Calculations on I substituting for Te in Pb2SeTe [Pmmn] (1 in 8) with DFT (LDA) (remark: doubtful: it includes the strain energy of another functional's geometry) yield a substitution energy of -0.36 eV. With r²SCAN+D3(BJ), we obtain for Si substituting for Se in skippenite (Bi2Se2Te) [R-3m] (1 in 14) a substitution energy of 2.77 eV. Calculations on Lu substituting for Sn in Ti5Sn3 [P63/mcm] (1 in 12) with DFT (LDA) (remark: doubtful: it includes the strain energy of another functional's geometry) yield a substitution energy of 2.65 eV. Calculations on a sulfur atom occupying an arsenic lattice site (site 3 of 6) in In2GaAs3 (indium gallium arsenide) [Pm, no. 6] (1 out of 12) with OFR2 (remark: doubtful: it includes the strain energy of another functional's geometry) yield a substitution energy of -0.11 eV. With DFT-PBEsol, we obtain for an arsenic atom occupying a selenium lattice site (site 2 of 7) in GeGa4Se7 [Pc, no. 7] (1 out of 28) a substitution energy of 1.64 eV. With DFT-PBEsol, we obtain for Al substituting for B in SrPt2B [P3212] (1 in 9) a substitution energy of -0.39 eV. With PET-OMat-S (machine-learned potential), we obtain for Pd substituting for Si in Y5Si3 [P63/mcm] (1 in 12) a substitution energy of 0.46 eV. Calculations on a selenium atom occupying a phosphorus lattice site in LaNiP (lanthanum nickel phosphide) [P63/mmc, no. 194] (1 out of 12) with DFT (LDA) (remark: doubtful: it includes the strain energy of another functional's geometry) yield a substitution energy of -0.13 eV. Calculations on Zn substituting for In (site 4 of 5) in In5Ga2As7 [Cm] (1 in 15) with DFT-HSE06 (remark: doubtful: it includes the strain energy of another functional's geometry) yield a substitution energy of 0.79 eV. With DFT-r2SCAN, we obtain for Mo substituting for V in A15 V3Pt [Pm-3n] (1 in 24) a substitution energy of 0.55 eV. Calculations on a titanium atom occupying a vanadium lattice site in Mg2VRh5B2 (magnesium vanadium rhodium boride) [P4/mbm, no. 127] (1 out of 4) with PET-OMat-S (machine-learned potential) yield a substitution energy of -1.10 eV. With PET-OMat-S (machine-learned potential), we obtain for a selenium atom occupying a tellurium lattice site in UAsTe [P4/nmm, no. 129] (1 out of 8) a substitution energy of -0.67 eV. Calculations on Au substituting for Ni (site 7 of 7) in IrNi7GeSi7 [Pm] (1 in 14) with DFT-r2SCAN yield a substitution energy of 1.58 eV. Calculations on Zn substituting for Al (next to 1 In and 3 Se) in InGa2AlSe4 [P3m1] (1 in 6) with r²SCAN+rVV10 (remark: doubtful: it includes the strain energy of another functional's geometry) yield a substitution energy of 0.82 eV. Calculations on a chromium atom occupying a manganese lattice site in EuCu3Mn4O12 (europium copper manganese oxide) [Im-3, no. 204] (1 out of 8) with DFT-r2SCAN (remark: not the ground state; doubtful: it includes the strain energy of another functional's geometry) yield a substitution energy of -0.46 eV. Calculations on a nickel atom occupying a niobium lattice site in monoclinic YNbO4 (1 out of 4) with DFT-r2SCAN yield a substitution energy of 10.60 eV. Calculations on a zinc atom occupying a gallium lattice site (site 4 of 5) in InGa5P4As2 [Cm, no. 8] (1 out of 15) with DFT-PBEsol yield a substitution energy of 0.75 eV. With DFT-r2SCAN, we obtain for Si substituting for Ga in La2GaAl5 [Amm2] (1 in 4) (remark: doubtful) a substitution energy of 0.10 eV. Calculations on a chlorine atom occupying a sulfur lattice site (site 2 of 2) in Sc6Ge2PS3 [P-1, no. 2] (1 out of 9) with DFT-r2SCAN yield a substitution energy of 1.08 eV. Calculations on Si substituting for Rh in RhSn2 [I4/mcm] (1 in 8) with DFT-PBEsol (remark: doubtful) yield a substitution energy of 2.19 eV. Calculations on a vanadium atom occupying a phosphorus lattice site in chalcopyrite-type CuPN2 (1 out of 10) with MACE-MPA-0 (machine-learned potential) yield a substitution energy of -0.82 eV. With DFT-HSE06, we obtain for Sn substituting for V in VW2B2 [P4/mbm] (1 in 6) a substitution energy of 4.88 eV. Calculations on an oxygen atom occupying a carbon lattice site in Nb2GaC MAX phase [P63/mmc, no. 194] (1 out of 8) with DFT-r2SCAN yield a substitution energy of -1.15 eV. With SevenNet-0 (machine-learned potential), we obtain for Ge substituting for Si (next to 6 Ti) in WTi5C4Si2 [P3m1] (1 in 8) a substitution energy of -0.28 eV.